Computed values

crystal, symmetry, method, result
Sr3YCoO6, "R-3c, #167", r²SCAN+U, average net Bader charge per Sr atom 1.58 e; average net Bader charge per Y atom 2.10 e; average net Bader charge per Co atom 1.39 e; average net Bader charge per O atom -1.37 e
YbIrSi, "Pnma, #62", DFT-r2SCAN, average net Bader charge per Yb atom 1.45 e; average net Bader charge per Ir atom -1.73 e; average net Bader charge per Si atom 0.28 e
La6Pd2PtN, P21/c, DFT-r2SCAN, average net Bader charge per La atom 1.21 e; average net Bader charge per Pd atom -1.81 e; average net Bader charge per Pt atom -1.80 e; average net Bader charge per N atom -1.84 e
Ni2VTe3, "P2_1/m, #11", r²SCAN+rVV10, average net Bader charge per Ni atom -0.11 e; average net Bader charge per V atom 1.15 e; average net Bader charge per Te atom -0.31 e
Rh5AgZn6, "Immm, #71", DFT-r2SCAN, average net Bader charge per Rh atom -0.51 e; average net Bader charge per Ag atom -0.13 e; average net Bader charge per Zn atom 0.45 e
CaY6Se8, "Fm-3m, #225", r²SCAN+rVV10, average net Bader charge per Ca atom 1.43 e; average net Bader charge per Y atom 1.78 e; average net Bader charge per Se atom -1.52 e
IrPt5, "C2/m, #12", DFT-r2SCAN, average net Bader charge per Ir atom 0.16 e; average net Bader charge per Pt atom -0.03 e
MgZn2-type ScFe2, -, DFT-r2SCAN, average net Bader charge per Sc atom 1.42 e; average net Bader charge per Fe atom -0.71 e